Calculated properties

LDA predicts that hafnium trichloride (space group C2/m, no. 12) (remark: doubtful: it includes the strain energy of another functional's geometry) has a structural energy difference relative to the P-31m form of -3.60 meV atom⁻¹.